When the (11-1) surface of Sc5Te8 (C2/m) is calculated with r2SCAN (remark: on (11−1), N next to Sc, H to Sc and Te), the r2SCAN activation energy for dissociation of adsorbed NH3 is 2.12 eV, the ΔE‡_diss from NH3(g) (r²SCAN) is 0.93 eV, the dissociative chemisorption energy of NH3 with fragments on neighbouring sites at the r²SCAN level is 0.87 eV and the transition-state energy E_TS for dissociative adsorption of NH3 (r²SCAN) is 0.928 eV. When the Sn4Ag4Pr3 (121) surface (Immm) is calculated with r2SCAN (remark: on (121), N next to Pr, H to Pr and Sn), the r2SCAN activation energy for dissociation of adsorbed NH3 is 1.41 eV, the ΔE‡_diss from NH3(g) (r²SCAN) is 0.35 eV and the transition-state energy E_TS for dissociative adsorption of NH3 (r²SCAN) is 0.347 eV. When the Sc4As3Te (010) surface (Cmmm) is calculated with r2SCAN (remark: on the ScAs side of (010), N next to Sc, H to As and Sc), the r2SCAN activation energy for dissociation of adsorbed NH3 is 1.48 eV, the ΔE‡_diss from NH3(g) (r²SCAN) is 0.36 eV, the dissociative chemisorption energy of NH3 with fragments on neighbouring sites at the r²SCAN level is 0.32 eV and the transition-state energy E_TS for dissociative adsorption of NH3 (r²SCAN) is 0.359 eV. When the AlAg2Sr2 (111) surface (Fdd2) is calculated with r2SCAN (remark: on the SrAg side of (111), N next to Sr, H to Ag and Sr), the r2SCAN activation energy for dissociation of adsorbed NH3 is 0.73 eV, the dissociative chemisorption energy of NH3 with fragments on neighbouring sites at the r²SCAN level is -1.60 eV and the transition-state energy E_TS for dissociative adsorption of NH3 (r²SCAN) is -0.043 eV. When the (110) surface of zinc-blende GaSb (F-43m) is calculated with r2SCAN (remark: on (110), N next to Ga, H to Sb), the r2SCAN activation energy for dissociation of adsorbed NH3 is 1.45 eV, the ΔE‡_diss from NH3(g) (r²SCAN) is 0.39 eV, the dissociative chemisorption energy of NH3 with fragments on neighbouring sites at the r²SCAN level is 0.13 eV and the transition-state energy E_TS for dissociative adsorption of NH3 (r²SCAN) is 0.391 eV. When the ZrY2N3 (001) surface (I4/mmm) is calculated with r2SCAN (remark: on (001), N next to Y, H to N and Y), the r2SCAN activation energy for dissociation of adsorbed NH3 is 0.64 eV and the transition-state energy E_TS for dissociative adsorption of NH3 (r²SCAN) is -0.136 eV. When the Ba3NaO (21-30) surface (P63/mmc) is calculated with r2SCAN (remark: on (21−30), next to Ba), the r2SCAN activation energy for dissociation of adsorbed NH3 is 0.82 eV, the ΔE‡_diss from NH3(g) (r²SCAN) is 0.12 eV and the transition-state energy E_TS for dissociative adsorption of NH3 (r²SCAN) is 0.116 eV. We ran r2SCAN on the (130) surface of Ta3SiC (Cmcm) (remark: on (130), next to Ta) and found that its r2SCAN activation energy for dissociation of adsorbed NH3 is 1.05 eV, its dissociative chemisorption energy of NH3 with fragments on neighbouring sites at the r²SCAN level is -1.31 eV and its transition-state energy E_TS for dissociative adsorption of NH3 (r²SCAN) is -0.102 eV. We ran r2SCAN on the CoSmSi2 (110) surface (Cmcm) (remark: on (110), nearest to Si and Sm) and found that its r2SCAN activation energy for dissociation of adsorbed NH3 is 0.85 eV, its dissociative chemisorption energy of NH3 with fragments on neighbouring sites at the r²SCAN level is -1.37 eV and its transition-state energy E_TS for dissociative adsorption of NH3 (r²SCAN) is -0.205 eV. We ran r2SCAN on the CoMnGe (0001) surface (P63mc) (remark: on the Mn side of (0001), N next to Mn, H to Co and Mn) and found that its r2SCAN activation energy for dissociation of adsorbed NH3 is 0.95 eV, its ΔE‡_diss from NH3(g) (r²SCAN) is 0.05 eV and its transition-state energy E_TS for dissociative adsorption of NH3 (r²SCAN) is 0.052 eV. When the Al4Cu3Co (104) surface (P4/mmm) is calculated with r2SCAN (remark: on (104), N next to Al and Co, H to Co), the r2SCAN activation energy for dissociation of adsorbed NH3 is 1.00 eV, the ΔE‡_diss from NH3(g) (r²SCAN) is 0.29 eV, the dissociative chemisorption energy of NH3 with fragments on neighbouring sites at the r²SCAN level is -0.73 eV and the transition-state energy E_TS for dissociative adsorption of NH3 (r²SCAN) is 0.291 eV. When the (0001) surface of Ti4ZnN2 (P63/mmc) is calculated with r2SCAN (remark: on the Ti side of (0001), next to Ti), the r2SCAN activation energy for dissociation of adsorbed NH3 is 0.31 eV, the transition-state energy E_TS for dissociative adsorption of NH3 (r²SCAN) is -0.568 eV and the dissociative chemisorption energy of NH3 with fragments on neighbouring sites at the r²SCAN level is -3.21 eV. When the Sc6ZnS4 (131) surface (C2/m) is calculated with r2SCAN (remark: on (131), next to Sc), the r2SCAN activation energy for dissociation of adsorbed NH3 is 0.81 eV, the transition-state energy E_TS for dissociative adsorption of NH3 (r²SCAN) is -0.137 eV and the dissociative chemisorption energy of NH3 with fragments on neighbouring sites at the r²SCAN level is -2.32 eV. When the GaCo2Zr2 (001) surface (Immm) is calculated with r2SCAN (remark: on (001), N next to Zr, H to Co and Zr), the r2SCAN activation energy for dissociation of adsorbed NH3 is 0.67 eV, the dissociative chemisorption energy of NH3 with fragments on neighbouring sites at the r²SCAN level is -2.29 eV and the transition-state energy E_TS for dissociative adsorption of NH3 (r²SCAN) is -0.407 eV. We ran r2SCAN on the Th5Ge4Se (010) surface (Immm) (remark: on (010), nearest to Ge and Th) and found that its r2SCAN activation energy for dissociation of adsorbed NH3 is 1.07 eV, its dissociative chemisorption energy of NH3 with fragments on neighbouring sites at the r²SCAN level is -0.78 eV and its transition-state energy E_TS for dissociative adsorption of NH3 (r²SCAN) is -0.054 eV. When the (10-14) surface of Sc2BiSe (R-3m) is calculated with r2SCAN (remark: on (10−14), N next to Sc, H to Bi and Sc), the r2SCAN activation energy for dissociation of adsorbed NH3 is 1.76 eV, the ΔE‡_diss from NH3(g) (r²SCAN) is 0.71 eV and the transition-state energy E_TS for dissociative adsorption of NH3 (r²SCAN) is 0.714 eV.